formula  symmetry  method  bulk modulus B_0 [GPa]
Cs2PbCl2At2  I4/mmm  BEEF-vdW  12
ordered PbSe0.5Te0.25S0.25  Cm  PET-OMAD-S (machine-learned potential)  47
Ti3Ir2NiAl3  P-62m  GGA-PBEsol  183
PtGaGe  F-43m  GGA-PBEsol  131
AuCuCoSn  P3m1  PET-OMat-S (machine-learned potential)  98
MgScZr  I4mm  GGA-PBEsol  61
ordered Rb0.5Na0.5ZnBi  P-3m1  GGA-PBEsol  24
Sc6CoNi3Zn2  I4mm  GGA-PBEsol  106
Sr2IrRhN2  Pmmm  MACE-MPA-0 (machine-learned potential)  80
Au7Zn  Fm-3m  PET-OMAD-S (machine-learned potential)  157
Ir2Rh3Al5  P4/mmm  MACE-MPA-0 (machine-learned potential)  224
PdPbF6  R-3m  PET-MAD-S 1.6 (machine-learned potential)  66
LuVN2  P63/mmc  GGA-PBEsol  254
SrCaAuBi  F-43m  GGA-PBEsol  44
ordered ScIn0.5Ga0.5S3  Pm  optB88-vdW  29
ZrPdGe2  P4/nmm  SevenNet-l3i5 (machine-learned potential)  126